First-principles data

tetragonal tungsten bronze Ba₃Ta₅O₁₅ was studied in r²SCAN, where its net moment equals 0.00 μB per atom. Hf₅Ga₃ (P6₃/mcm, no. 193) was studied in r²SCAN, where its net moment equals 0.10 μB per atom. Within r²SCAN, β-HfNBr is found to have a net moment of 0.00 μB per atom. RbLiO2 (C2/m) was studied in r²SCAN, where its net moment equals 0.00 μB per atom. Within r²SCAN, Ba₃Mg₂Sn₃ (Cmcm, no. 63) is found to have a net moment of 0.00 μB per atom. Na3Ga2(PO4)3 (Ia-3d) was studied in r²SCAN, where its net moment equals 0.00 μB per atom. Within HSE, RbBiO₂ (C2/c, no. 15) is found to have a net moment of 0.00 μB per atom. Na₂Y₂Cu(BO₃)₃ (Ima2, no. 46) was studied in r²SCAN, where its net moment equals 0.00 μB per atom. Within r2SCAN+U, NiTc2O8 (P-3) (remark: the magnetic order is undecided) is found to have a net moment of 0.18 μB per atom. ScGaS₃ (Pnma, no. 62) was studied in r²SCAN, where its net moment equals 0.00 μB per atom. Mg₂CoNiIr₂ (Ama2, no. 40) was studied in r²SCAN, where its net moment equals 0.00 μB per atom. CuGa₄As₃S₂ (I4̄m2, no. 119) was studied in r²SCAN, where its net moment equals 0.00 μB per atom.